Within HSE, an O vacancy plus H close to the interface between HfO2 and the (0001) face of GaN (interface 1, GaN (0001) (Ga face)/amorphous HfO2, d = 0.8 Å into the HfO2) (remark: one site in one model) is found to have a M_tot (spin) for charge state 0 of 1 μB, a shortest bond distance from the H atom, to a neighbouring Ga, charge state 0 of 1.837 Å, an atomic charge of H in the intrinsic atomic orbital basis, charge state 0 of -0.23 e and a maximum on-site spin moment from Hirshfeld partitioning, on Hf, charge state 0 of 0.30 μB. Within RPBE//rev-vdW-DF2, the reaction AlCl3* → AlCl2* + Cl* on Al/Sc-terminated Al3Sc(111) precovered with 2.5 acac per nm² (2.03 nm² cell, acac: acetylacetonate) (remark: the barrier may be too high, as the path starts above the reactants' lowest state; the clean surface's cell may differ in width) is found to have a coverage-induced shift of the transition-state energy from its clean-surface value, both relative to the gas phase of 0.29 eV. Interstitial Na in Al2SbAs (P-4m2) (an ordered alloy) was studied in DD-RSH-CAM (remark: a lower state may be missing; this method missed its lab check), where its highest stable charge state equals 1 e and its minimum stable charge state equals 0.00 e. Within r²SCAN, an O atom (bonded to 2 In and 2 Ga at 1.95 to 2.39 Å) in amorphous indium-gallium oxide (1:2 In:Ga) (defect-free, melt-quenched sample 3) (remark: such values missed their lab check; a learned potential made the glass) is found to have an electric quadrupole coupling constant C_Q of the O-17 nucleus of -2.48 MHz and an electric-field-gradient (EFG) asymmetry η of 0.65. Within GGA-PBEsol, the band of the bend of OH bonded to Ga and In (the highest in wavenumber of 4 such; one mode per cell) at the reacting site after the step O-H* + O-WF5* → (O)2WF4* + HF (earlier: WF6 binds at O-H and loses F as HF) on amorphous InGaZnO4 with a surface OH density of 6.9 nm⁻² (cell area 1.2 nm²) (remark: not checked against measurements; one small patch, and a learned potential made the glass; the product may have lower forms) is found to have an IR intensity per cell with the field normal to the surface of 3.7 km/mol. Within DD-PBE0 on HSE06 geometries, a Ga–B defect pair (Ga_{Si}–B_{C}) in 4H-CSi (4H polytype, charge -1, spin 1/2, on the hexagonal site of Si and the quasi-cubic site of C, about Cs symmetry, nucleus: C with 4 Si at 1.87 to 1.90 Å, 2.99 Å from the atom with the most spin, mean of 2 alike) is found to have an isotropic HFCC for ¹³C of 14.3 MHz, an anisotropic ¹³C HFC A_aniso (A∥ = A_iso + 2A_aniso) of 5.60 MHz and a Voronoi atomic spin population ρ of 0.051 electrons. Within RPBE//rev-vdW-DF2, the reaction HCOOH* → HCO* + OH* on Ir(111) precovered with 2.9 CH2CHCH2 per nm² (1.03 nm² cell) is found to have a reverse activation barrier from the separately adsorbed products of 0.37 eV and a coverage-induced shift of the transition-state energy from its clean-surface value, both relative to the gas phase of 0.51 eV. a freestanding GaN thin film with (10-10) orientation and 6 cation layers derived from the wurtzite structure (P63mc) (2×1 cell, bare, 1 Y_Ga per 33 Å² cell, dopants in the middle layers) was studied in PBEsol on r²SCAN+rVV10 geometries (remark: not checked against measurements), where its solution energy (taking up rock-salt YN and giving off wurtzite GaN) equals 1.394 eV per Y and its absolute difference in vacuum-level step between the doped and undoped films equals 0.18 eV.